Q: What does PBEsol on r2SCAN+rVV10 geometries give for perovskite-structured PbTiO3 ((001) film at +3% biaxial strain, space group Pmc21, pseudocubic axes a ≤ b) (remark: not checked against measurements; functionals give different space groups)?
A: The average lead Born charge along a is 3.64 e, the mean Born charge of lead in the b direction is 3.64 e, the mean Z*_cc(Pb) is 3.73 e, the average titanium Born charge along a is 5.37 e, the mean Born charge of titanium in the b direction is 5.37 e and the mean Z*_cc(Ti) is 6.16 e.